crystal & functional & remark & high-frequency relative permittivity ε∞ of the film normal to the interface \\
\hline
LiTaO3(11-20)/Rh(110) & r²SCAN+rVV10 & this method missed its lab check & 4.68 \\